DFT results

When MoReS₂Se₂ (space group P-6m2, no. 187) (uniaxial strain ε = +1% along [1-100]) is calculated with PBE+D3(BJ), the mean atomic volume is 18 Å3/atom. When ordered In₀.₂₅Ga₀.₇₅Te₀.₂₅Se₀.₇₅ (space group P3m1, no. 156) is calculated with PBE+D3(BJ), the mean atomic volume is 27 Å3/atom.